r²SCAN+rVV10 with HSE06 band edges gives sulfur at the nitrogen position (S_N) in CdCON₂H₄Cl₂ (No. 2) (site multiplicity 2, Wyckoff letter i, coordinates 0.48, 0.06, 0.8) a zero-phonon line (ZPL) for hole capture at q = -1 of 2.83 eV, a structural relaxation energy after a defect of charge -1 captures a hole of 1.58 eV, an emission peak energy for radiative hole capture in charge state -1 of 1.25 eV and an emission bandwidth at 300 K for hole capture by a center of charge -1 of 0.74 eV.
r²SCAN with HSE06 band edges predicts that S on O's site in Pb(OH)I (Pnma) has a zero-phonon line (ZPL) for electron capture at q = +1 of 3.09 eV, a relaxation energy E_rel (electron capture, initial charge +1) of 1.02 eV, an avg. phonon energy (e⁻ capture at q = +1) of 30 meV, a classical electron capture barrier ΔEb (initial charge +1) of 1.05 eV, a photoluminescence peak energy for radiative recombination of a conduction-band electron with the defect in charge state +1 of 2.07 eV and a luminescence band width at 300 K for capture of an electron by the defect with charge +1 of 0.57 eV.